| Crystal | Symmetry | System | Theory | Remark | Result | lab value |
|---|---|---|---|---|---|---|
| orthorhombic HgSO4 | Cmcm | - | HSE | - | theoretical least direct gap 3.59 eV; density 5.71 g/cm³; energy above competing phases 10 meV/atom | HgSO4 (Pmn21): density = 6.47 g/cm³ |
| tetragonal Cu5HgSn2Te4Se4(112) surface | P-42m | - | r²SCAN | - | surface energy 0.36 J/m² | - |
| cubic HfPtZn2 | Fm-3m | - | r²SCAN | - | formation energy -0.52 eV per atom | - |
| Rb2GdYS4 | R-3m | - | r²SCAN | - | formation energy -2.14 eV per atom | - |
| monoclinic Ag2Au2SiSe4 | C2 | - | r²SCAN+rVV10 | - | density 7.69 g/cm³; cohesive energy 3.50 eV/atom | - |
| trigonal Sc2HfC2O | P-3m1 | - | r²SCAN | - | volume 12.2 Å³ per atom | - |
| cubic ordered ZnTe0.125Se0.875 | F-43m | - | HSE | - | theoretical band gap 2.13 eV | - |
| tetragonal Cs5Na4Bi | P4/m | wavelength: 555, thickness: 200 | r²SCAN+rVV10, for the best-conducting or the mean polarisation | above a zero of ε1 at 0.69 eV that is too damped to count | energy of the lowest plasmon for the best-conducting or the mean polarisation 3.64 eV | - |